DFT results

[r2SCAN+rVV10] As2 S2 Se1 [Pnma]: net magnetization = 0.00 μ_B/atom
[the bands' velocities (r2SCAN, with PBEsol's spin-orbit correction)] Heusler LiNi₂Sn, spin-orbit: if heavy: Drude plasma energy at the r2SCAN level, with any correction for the spin-orbit interaction = 6.42 eV
[HSE06] Hf1 O6 Ti2 [P2₁/c], treated as non-magnetic: ΔHf = -3.28 eV atom⁻¹
[r2SCAN] Mg2HfB6 [R-3m]: mean atomic volume = 9.7 Å^3/atom
[Boltzmann equation in the hybrid HSE06] Ni2O3 [C2/m], temperature: 300 (remark: without scattering by spins): average lattice thermal conductivity at room temperature from the Boltzmann transport equation (HSE06) = 23.34 W/(m·K), smallest eigenvalue of κ_lat (HSE06, phonon BTE, T = 300 K) = 8.00 W/(m·K), κph anisotropy ratio (max/min, 300 K, HSE06-BTE) = 5.11
[strained cells' levels (r2SCAN, without spin-orbit coupling)] Na6LaSb3 [R-3m], temperature: 900, bands: hse06, carriers: electrons, doping: 19: CBM deformation potential E_def = 1.2 eV
[r2SCAN+U] Nb3 O20 V5 [P1]: shear modulus of elasticity = 32 GPa, Young modulus = 76 GPa
[r2SCAN] Hf1 O1 Se1 [P2₁3]: net magnetization = 0.00 μ_B/atom
[r2SCAN+U] F1 K5 Ni2 O4 [P4/ncc]: net magnetization = 0.00 μ_B/atom
[r2SCAN] Ba1 In2 La5 [P4/mmm], spin-orbit: if heavy: logarithmic average phonon frequency ω_log in r2SCAN, including any spin-orbit correction = 4.0 meV, clean-limit λL (r2SCAN, SOC-corrected where applicable) = 129 nm, coherence length ξ of the defect-free superconductor from r2SCAN, with any correction for spin-orbit interaction = 6 nm, r2SCAN Fermi-surface spread of the superconducting gap Δk, including any spin-orbit correction = 30 %, product λ⟨ω²⟩ of EPC constant and mean square phonon frequency in r2SCAN, with any SOC correction = 92 meV²
[r2SCAN+rVV10] CrMoSe2S2 [P-6m2]: phonon mean-free-path at a normalised accumulated thermal conductivity of 0.5 at room temperature (Peierls–Boltzmann equation, r²SCAN) = 121.9 nm, r2SCAN BTE 4ph share of heat-carrying phonon scattering at room temperature = 3.0 %
[r2SCAN] MgTi3N4 [R-3m], spin-orbit: if heavy: intrinsic (phonon-limited) resistivity along the easy transport direction at room temperature = 55.85 μΩ cm, ratio of the resistivity along the least conductive direction to that along the most conductive = 1.79, ρph(77 K) from Ziman's formula (r2SCAN, with any SOC correction) = 6.51 μΩ cm, temperature coefficient of the phonon-limited resistivity at room temperature (r2SCAN, with any spin-orbit correction) = 0.420 % per K, electron transport relaxation time τtr at room temperature (Drude model, r2SCAN, incl. any SOC correction) = 5.4 fs, Drude plasma energy at the r2SCAN level, with any correction for the spin-orbit interaction = 3.72 eV